[rev-vdW-DF2//r²SCAN+rVV10] amorphous HfO2 with 6.7 OH per nm², reaction Hf(NMe2)4 → HfC8H24N4(H)* (in which the surface's O-H bond parts, with what it took from the surface in brackets; Hf(NMe2)4 = tetrakis(dimethylamido)hafnium) at a full inhibitor layer of phenylphosphonic acid (bound by PhPO3H2 + OH* → PC6H5O3* + H* + H2O; 3.3 per nm²), less one molecule per cell,, 1.19 nm² cell (remark: not checked against measurements; one patch of a glass that a learned potential made; the top may be a constrained point on the way into the layer): transition-state energy referenced to the reactants at infinite separation = -0.27 eV
[transition-state theory on optB88-vdW//r²SCAN+rVV10] clean (0001) facet of Ru, bis(ethylcyclopentadienyl)ruthenium adsorbed on a full inhibitor layer of CF3C2H4SH (bound by CF3C2H4SH → C3H4SF3* + ½ H2; 5.7 per nm²), cell footprint 1.57 nm², gas pressure set to 10 Pa (remark: not checked against measurements; with estimated vibrations): log10(θ) at adsorption-desorption equilibrium for the intact molecule, 250 °C, reactions ignored = -8.0
[rev-vdW-DF2//r²SCAN+rVV10] bare TiN(100), reaction Ru(cymene)(chd) → Ru(cymene)* + chd* (Ru(cymene)(chd) = (1,3-cyclohexadiene)(p-cymene)ruthenium) at a full inhibitor layer of aniline (bound by aniline → C6H6N* + ½ H2; 4.5 per nm²), less one molecule per cell,, 1.78 nm² cell (remark: not checked against measurements; a structure isn't fully relaxed; from a constrained structure, not a true saddle; the inhibitors move aside, over an unknown barrier): transition-state energy referenced to the reactants at infinite separation = 4.97 eV
[rev-vdW-DF2//r²SCAN+rVV10] amorphous SiO2 surface with 4.1 F atoms per nm², MoOCl4 adsorbed, 1.45 nm² periodic slab model (remark: not checked against measurements; one patch of a glass that a learned potential made; the slab has a lower form): adsorption energy for molecular (undissociated) adsorption, negative if favourable = -0.55 eV
[r²SCAN+rVV10] bare W(110), MoO2Br2 adsorbed on a full inhibitor layer of aniline (bound by aniline → C6H6N* + ½ H2; 2.7 per nm²), 1.48 nm² cell (remark: not checked against measurements): adsorption energy for molecular (undissociated) adsorption, negative if favourable = -2.02 eV
[transition-state theory on rev-vdW-DF2//r²SCAN+rVV10] clean (111) facet of Cu, reaction RuO4 → RuO3* + O* at a full inhibitor layer of 1-octanethiol (bound by OctSH → C8H17S* + ½ H2; 6.1 per nm²), cell footprint 1.48 nm², gas pressure set to 10 Pa (remark: not checked against measurements; from a constrained structure, not a true saddle; the top may be a constrained point on the way into the layer; with estimated vibrations): base-10 logarithm of the per-site net rate in s⁻¹ at 150 °C, assuming no competing reactions = -21.2, base-10 logarithm of the per-site net rate in s⁻¹ at 250 °C, assuming no competing reactions = -17.0, base-10 logarithm of the per-site net rate in s⁻¹ at 350 °C, assuming no competing reactions = -14.1
[transition-state theory on optB88-vdW//r²SCAN+rVV10] hydroxylated hexagonal La2O3(0001), with 10.0 OH per nm², reaction MoO2Cl2 → MoO2Cl* + Cl* at a full inhibitor layer of aniline (bound by aniline + OH* → C6H6N* + H2O; 3.3 per nm²), less one molecule per cell,, 1.20 nm² cell, gas at 10 Pa (remark: not checked against measurements; from a constrained structure, not a true saddle; the slab has a lower form; the surface has many forms, and lower ones may exist; with estimated vibrations): decadic logarithm of the rate coefficient in s⁻¹ for reaction out of the adsorbed state at 400 °C = 11.2